DFT results

formula & symmetry & case & theory & remark & result \\
\hline
RuSi & Pm$\bar{3}$m & randomly distributed Ru vacancies, concentration 6% on the ruthenium sublattice, 2.8 per 100 sites overall & GGA-PBEsol & - & mass density 8.39 g cm⁻³; volume change relative to the perfect crystal with the same number of lattice sites (uncertainty at least 0.5 percentage points) -1.3 % \\
an extra Ru atom in hydrogenated amorphous silicon, with 10% H & - & charge +2, Fermi level at mid-gap, mean over cells' lowest sites & r²SCAN & not checked against measurements; a learned potential made the glass; charge or spin leaves the guest in some cells; the glass settled further in some cells & E$_{sol}$ vs. bulk Ru 0.57 eV; solution energy relative to a free ruthenium atom -5.70 eV \\
a single Co adatom on Cu(111) under 1.5% of biaxial compression & - & - & GGA-PBEsol & the same calculation in r2SCAN+rVV10 missed its lab check on metal adatoms & adsorption energy relative to the free atom (negative = bound) -3.290 eV \\
an adlayer of IrCp on Ir(211) & - & 1.82 nm² cell & r2SCAN+rVV10//rev-vdW-DF2 & not checked against measurements; lies above a mixture of thinner and denser layers in rev-vdW-DF2 & E$_{form}$ per adsorbate (mean, 3.8 nm⁻², reference states Ir(s), CH$_4$(g), H$_2$(g)) 5.34 eV \\
CH$_3$CH(CH$_3$)NCCH$_3$ adsorbate on the Ni/Si-terminated NiSi(111) facet & - & - & rev-vdW-DF2 & this method missed its lab check & formation energy relative to CH$_4$(g), NH$_3$(g) and H$_2$(g) 2.85 eV \\
clean molybdenum (110) surface & - & hexafluoroacetylacetone (enol) adsorbed, A = 1.12 nm², P = 10 Pa & transition-state theory on r2SCAN+rVV10 & - & log10 of the equilibrium fractional coverage by the intact molecule at 250 °C, ignoring reactions 0.0 \\
MnP-type RhSi(011) slab with one Ni-for-Si substitution 2.6 Å from its Si-terminated surface & - & lattice constants ordered b < a < c & BEEF-vdW on rescaled rev-vdW-DF2 geometries & the same calculation in rev-vdW-DF2 missed its lab check on pure metals & substitution energy relative to bulk Si and ferromagnetic bulk Ni 2.47 eV; E$_{segr}$ from a like site at 4.2 Å depth to this site (negative if exothermic) -0.04 eV \\
rock-salt ZrN & - & Fuchs–Sondheimer p = 0, no grain-boundary scattering, averaged over orientations & r2SCAN + spin-orbit coupling + a Boltzmann size-effect model & not checked against measurements; its bulk resistivity comes from a calculation that missed its lab check; the phonons aren't converged & electrical resistivity at T = 295 K for a square cross-section interconnect line with 5 nm width 27.3 uOhm cm; electrical resistivity at T = 295 K for a square cross-section interconnect line with 10 nm width 20.4 uOhm cm; electrical resistivity at T = 295 K for a square cross-section interconnect line with 20 nm width 17.2 uOhm cm; electrical resistivity at T = 295 K for a square cross-section interconnect line with 50 nm width 15.4 uOhm cm \\